First-principles data

PET-OMAD-S (machine-learned potential) run on Ga2AlN2P (P3m1) finished: E_form = -0.52 eV/atom
HSE run on BaCo2B2 (I4/mmm, no. 139) (remark: doubtful: it includes the strain energy of another functional's geometry) finished: E_form = -0.03 eV/atom
rVV10 run on Sn2CuO2Cl2 (C2/m, no. 12) finished: E_form = -1.18 eV/atom
HSE run on BaVZnF6 (P312, no. 149) finished: E_form = -3.26 eV/atom
PET-OMAD-S+D3(BJ) (machine-learned potential) run on In2GaAlP4 (R3m) finished: E_form = -0.27 eV/atom
GGA-PBEsol run on FrTl2NbS4 (I-42m, no. 121) finished: E_form = -0.81 eV/atom
r²SCAN run on PrAuPb (P63mc, no. 186) (remark: doubtful: the cell isn't fully relaxed) finished: E_form = -0.87 eV/atom
DFT-LDA run on Lu3Si2N3O4 (I-4m2, no. 119) (remark: doubtful: it includes the strain energy of another functional's geometry) finished: E_form = -2.61 eV/atom
r²SCAN run on Ag2CdSiS2Se2 (Fmm2, no. 42) finished: E_form = -0.50 eV/atom
GGA-PBEsol run on Sc2HfTaO (P4/mmm, no. 123) finished: E_form = -1.11 eV/atom
DFT-LDA run on LuInO2F2 (Pc, no. 7) (remark: doubtful: it includes the strain energy of another functional's geometry) finished: E_form = -3.20 eV/atom
GGA-PBEsol run on In2Ga2NP2As (Pmm2, no. 25) finished: E_form = -0.14 eV/atom
r2SCAN+D3(BJ) run on KAuH2 (R-3m, no. 166) finished: E_form = -0.25 eV/atom
optB86b-vdW run on BaZnSi (P63/mmc, no. 194) finished: E_form = -0.43 eV/atom
AM05 run on Ba2In3Sn (Cm, no. 8) (remark: doubtful: it includes the strain energy of another functional's geometry) finished: E_form = -0.51 eV/atom
optB86b-vdW run on Ga4Al2N4SbP (Cm, no. 8) (remark: doubtful: it includes the strain energy of another functional's geometry) finished: E_form = -0.40 eV/atom